1. amorphous InGaZnO4, Ga atom (bonded to 4 O; 2.87 Å from the defect) at interstitial H (charge -1; as H on metal; nearest metals In at 1.7 Å, Ga at 1.9 Å, Ga at 2.9 Å, In at 3.4 Å and In at 3.5 Å): r²SCAN (remark: not checked against measurements; a learned potential made the glass; usually not the lowest form at this charge; without the cell's charged background, about 0.2 eV higher per unit of positive charge; with the core hole its sign may differ) Ga 1s XPS binding energy shift (initial-state approximation) referenced to the mean of all Ga sites in the defect-free film 0.04 eV, defect-induced initial-state shift in the Ga 1s binding energy of the same atom -0.28 eV